Computed values

Q: What does r²SCAN give for the cubic ZrCu$_4$Ag(111) surface [F$\bar{4}$3m] (remark: on the Ag side of (111), C next to Cu and Zr, H to Ag, Cu and Zr)?
A: The r2SCAN dissociative adsorption energy of CH$_4$ (adjacent fragments) is -0.01 eV.

Task: estimate the r²SCAN result for the orthorhombic MgIrGa(100) surface [Pnma] (remark: on (100), nearest to Ir and Mg).
Answer: r2SCAN dissociative adsorption energy of CH$_4$ (adjacent fragments) 0.51 eV

Task: estimate the r²SCAN result for the (0001) surface of Sc5Ir3 [P63/mcm] (remark: on (0001), C next to Sc, H to Ir).
Answer: r2SCAN dissociative adsorption energy of CH$_4$ (adjacent fragments) -0.47 eV

Q: What does r²SCAN give for the orthorhombic TaNiP(210) surface [Pnma] (remark: on (210), C next to Ta, H to Ni and Ta)?
A: The r2SCAN dissociative adsorption energy of CH$_4$ (adjacent fragments) is -0.55 eV.

Q: What does r²SCAN give for the monoclinic SnIr$_2$Te$_2$S(010) surface [Pc] (remark: on (010), C next to Ir, H to Ir and Sn)?
A: The r2SCAN dissociative adsorption energy of CH$_4$ (adjacent fragments) is 0.04 eV.

Task: estimate the r²SCAN result for the tetragonal PdSe(210) surface [P4$_2$/m] (remark: on (210), nearest to Pd).
Answer: r2SCAN dissociative adsorption energy of CH$_4$ (adjacent fragments) 0.69 eV

Q: What does r²SCAN give for the (100) surface of EuIr4B4 [P42/n] (remark: on (100), nearest to Eu and Ir)?
A: The r2SCAN dissociative adsorption energy of CH$_4$ (adjacent fragments) is 0.31 eV.

Task: estimate the r²SCAN result for the triclinic RbW$_5$ReAsTe$_7$(001) surface [P1] (remark: on the Rb side of (001), C next to Re, H to As and Re).
Answer: r2SCAN dissociative adsorption energy of CH$_4$ (adjacent fragments) 0.54 eV

Q: What does r²SCAN give for the monoclinic Os$_4$GeSi$_3$(100) surface [P2$_1$] (remark: on (100), next to Os)?
A: The r2SCAN dissociative adsorption energy of CH$_4$ (adjacent fragments) is -0.13 eV.

Q: What does r²SCAN give for the hexagonal Li$_2$PtSi$_3$(10$\bar{1}$0) surface [P6$_3$/mmc] (remark: on (10−10), C next to Si, H to Li and Si)?
A: The r2SCAN dissociative adsorption energy of CH$_4$ (adjacent fragments) is -0.58 eV.

Q: What does r²SCAN give for the orthorhombic YbNiGe(101) surface [Pnma] (remark: on (101), nearest to Ni and Yb)?
A: The r2SCAN dissociative adsorption energy of CH$_4$ (adjacent fragments) is 0.28 eV.

Task: estimate the r²SCAN result for the monoclinic Sr$_5$N$_3$(100) surface [C2/m] (remark: on (100), C next to Sr, H to N).
Answer: r2SCAN dissociative adsorption energy of CH$_4$ (adjacent fragments) -1.24 eV